Computed values

Sr₂CaB₆O₁₂ (R3̄)
functional: PBEsol
electron effective mass: 0.54 m_0

ordered Rb₀.₄Na₀.₆Br (C2/m), -0.5% uniaxial strain along [001]
functional: HSE06
calculated energy gap: 5.2 eV

CaSn₂Bi₂ (R3̄m), -3% biaxial strain in the (10-10) plane
functional: r2SCAN+SOC
N(E) within ~0.2 eV of EF: 0.100 states/eV per atom

ordered LiTa₀.₇₅Nb₀.₂₅O₃ (Im3̄m)
functional: r2SCAN
volume per atom: 12 Å³/atom